When the (11-20) surface of Cu3Al in P3m1 (6.6 Å film) is calculated with r²SCAN+D4, the specific surface energy is 1.70 J/m2.
When the (001) surface plane of AgGaOS in P2₁/c, monoclinic (thickness t = 11.6 Å) is calculated with DFT-HSE06, the calculated VBM–CBM gap is 2.69 eV.
When a neutral Mg vacancy defect in Ag₂MgSe₄Te in Imma, orthorhombic (32-atom simulation cell) is calculated with MS-PBEl, the N(E) within ~0.4 eV of EF is 0.324 states/eV per atom.
We ran PET-OMat-S (machine-learned potential) on the (112̄0) surface plane of CoMn₃Si₂V₂ in R3m, rhombohedral (thickness t = 7.9 Å) and found that its specific surface energy is 2.48 J/m2.
We ran DSH on Pa incorporated on the U sublattice in AgBa₃S₆U in R3̄c, rhombohedral (on 1 of 4 sublattice sites) (remark: doubtful: the k-points may have missed a band edge, or a crossing of bands) and found that its calculated widest band gap in the vicinity of the Fermi level is 3.490 eV and its calculated gap between the highest occupied and lowest unoccupied levels is 3.490 eV.
We ran HISS on AgO₈P₂Rh in P1̄, triclinic and found that its maximum atom-resolved spin moment is 0.660 μ_B.
When the (010) surface plane of Cd₄HgS₄Se in Cm, monoclinic (thickness t = 4.2 Å) is calculated with DFT-HSE06, the average distance from each atom to its closest neighbor is 2.472 Å, the slab thickness between the outermost nuclei is 2.880 Å and the minimum nearest-neighbour distance is 2.458 Å.
We ran DFT-r2SCAN on neutral antisite As on the P sublattice in As₂GaIn₃P₂ in Fmm2, orthorhombic (32-atom simulation cell) and found that its calculated widest band gap in the vicinity of the Fermi level is 0.661 eV and its calculated gap between the highest occupied and lowest unoccupied levels is 0.661 eV.
We ran DFT-PBEsol on the (100) surface of UAsS in I4/mmm (7.6 Å film) and found that its N(E) within ~0.2 eV of EF is 1.954 states/eV per atom, its spin polarization ratio near the Fermi energy is 86.07 % and its maximum atom-resolved spin moment is 1.710 μ_B.
When iridium oxide (IrO₂) in P4₂/mnm, tetragonal is calculated with DFT-r2SCAN, the N(E) within ~0.2 eV of EF is 0.478 states/eV per atom.
We ran optPBE-vdW on the (10-11) surface of BaMg2Ag2Ga2 in R-3m (11.6 Å film) and found that its WF is 3.68 eV.
We ran DFT-r2SCAN on Nb incorporated on the Ta sublattice in Ni₆TaZn in P4/mmm, tetragonal (on 1 of 4 sublattice sites) and found that its N(E) within ~0.4 eV of EF is 0.745 states/eV per atom.
When an ultrathin sheet of MoS₃SeV in Pm, monoclinic (1-layer) is calculated with HISS, the calculated VBM–CBM gap is 0.00 eV.
We ran mBEEF on RuZn₂Zr₃ in P4/mmm, tetragonal and found that its atomic volume is 17.9 Å³ per atom.
We ran DFT-PBEsol on a (110) thin film of AgAuCaSr (film thickness ~8 Å) and found that its WF is 2.77 eV.
We ran DFT (LDA) on a neutral Cs vacancy defect (10-fold site) in ordered Cs₂S₀.₅Se₀.₅ in R3̄m, rhombohedral (24-atom simulation cell) and found that its total magnetic moment per cell is 0.928 μ_B and its maximum atom-resolved spin moment is 0.059 μ_B.
We ran DFT-HSE06 on AlSnV₆ in Pm3̄, cubic and found that its N(E) within ~0.4 eV of EF is 1.071 states/eV per atom.
When the (100) surface plane of lithium hexafluoroplatinate(IV) (Li₂PtF₆) in P4₂/mnm, tetragonal (thickness t = 7.0 Å) is calculated with HISS, the calculated VBM–CBM gap is 1.34 eV.
When a (110) thin film of niobium monoxide (NbO) (approx. thickness 10 Å, Ta instead of the outermost Nb) is calculated with DFT (LDA), the WF is 3.76 eV.
When the (010) surface plane of BaCrO₄Sr in P2₁/m, monoclinic (thickness t = 8.7 Å) is calculated with SevenNet-l3i5 (machine-learned potential), the specific surface energy is 0.45 J/m2.
We ran DFT-r2SCAN on the (100) surface plane of SbVZr in I4/mmm, tetragonal (thickness t = 8.0 Å) and found that its average distance from each atom to its closest neighbor is 2.735 Å, its slab thickness between the outermost nuclei is 6.653 Å and its minimum nearest-neighbour distance is 2.552 Å.
We ran GFN1-xTB (tight binding) on a neutral Ge vacancy defect (site 2 of 5) in ordered Ge₂.₅Si₂.₅C in P1, triclinic (48-atom simulation cell) and found that its N(E) within ~0.4 eV of EF is 0.193 states/eV per atom.
We ran DFT (LDA) on the (101̄1) surface plane of Co₅Te₆ in R3̄, rhombohedral (thickness t = 10.8 Å) and found that its calculated VBM–CBM gap is 0.00 eV.
When a neutral Sb vacancy defect in calcium pyroantimonate (Ca₂Sb₂O₇) in Fd3̄m, cubic (44-atom simulation cell) is calculated with DFT-r2SCAN, the average outward displacement of the defect's nearest neighbors is 0.170 Å and the largest atomic shift in the host crystal is 0.213 Å.